Computed values

| formula | system | method | remark | result |
|---|---|---|---|---|
| CoCl2(10-14) | ligand transfer Cl* + Zn(C2H5)2 → C2H5* + ZnCl(C2H5), which hands C2H5 to a top Co atom (originally bonded to 5 Cl), 1.49 nm² cell | rev-vdW-DF2//r2SCAN+rVV10 | r2SCAN+rVV10 missed its lab check on barriers; a lower path may exist; a spin crossing wasn't calculated; its electronic state is in doubt | reverse activation barrier relative to the adsorbed products 1.13 eV; overall activation energy with desorption included, taken as the largest climb from any state to a later one 1.00 eV |
| gas-phase dissociative electron attachment e⁻ + MoMeCl5 → MoMeCl4⁻ + Cl | - | B2GP-PLYP-D3(BJ)//ωB97X-D3(BJ) | not checked against measurements | thermodynamic energy threshold E_thr at 0 K -2.00 eV |
| e + Pd(CO)3 → CO + Pd(CO)2+ + 2e (dissociative ionization, gas phase) | - | ωB97M-V//ωB97X-D3(BJ) | not checked against measurements; far from the other functionals | thermodynamic energy threshold E_thr at 0 K 8.83 eV |
| electron-attachment-induced NH2 loss from gas-phase CuCl(NH2) giving CuCl⁻ | - | CCSD(T)//ωB97X-D3(BJ) | not checked against measurements | thermodynamic energy threshold E_thr at 0 K 0.97 eV |
| two-atom system of uncharged Ca and Os in free space | lowest electronic state found, head-on collision, by centre-of-mass energy | scalar-relativistic PBE0 | not checked against measurements | r_min(E = 300 eV) 0.843 Å; r_min(E = 1000 eV) 0.619 Å; r_min(E = 3000 eV) 0.4395 Å |
| am-InGaZnO4 | Zn atom (bonded to 4 O; 3.12 Å from the defect) at interstitial H (charge -1; as a hydroxyl; nearest metals Zn at 2.5 Å, Ga at 2.7 Å, Zn at 2.7 Å, In at 2.8 Å and Zn at 2.8 Å) | DFT (r2SCAN) | such values missed their lab check; a learned potential made the glass; metals trap two of the electrons, and in HSE06 such forms are almost never as stable as charge +1; includes a lasting rearrangement of the glass | ⁶⁷Zn quadrupole coupling constant (C_Q) 28.7 MHz; electric field gradient asymmetry parameter 0.04 |
| bixbyite-structure In2O3(111) fluorinated to 3.4 F per nm² | reaction InI* + 2 F* → In vacancy + InF2I(g) at a top In atom (originally bonded to 3 O and 3 F), 1.78 nm² cell | HSE06-D3(BJ)//r2SCAN+rVV10 | not checked against measurements | etch product desorption energy 5.98 eV |
| zircon-type hafnium silicate | oxygen monovacancy, net spin 0 μB at charge +2 and 1 μB at charge +1 | HSE06 + one-dimensional multiphonon theory | one charge is never the lowest (negative U); one vibration describes it poorly; other routes probably dominate; depends on where the coupling is taken; such values missed their lab check badly, and real capture can be far faster | σ_n(T = 300 K) for direct multiphonon capture of an electron at a defect of charge +2 9.6e-20 cm²; σ_n(T = 150 K) for direct multiphonon capture of an electron at a defect of charge +2 1.3e-19 cm²; σ_n(T = 450 K) for direct multiphonon capture of an electron at a defect of charge +2 1.5e-19 cm²; electron capture coefficient C_n at 300 K by direct multiphonon capture, initial charge state +2 4.5e-13 cm³/s; E_σ for electron capture near 300 K, initial charge state q = +2 0.01 eV; hole-capture cross section of the +1 charge state at 300 K, direct multiphonon process 1.5e-23 cm² |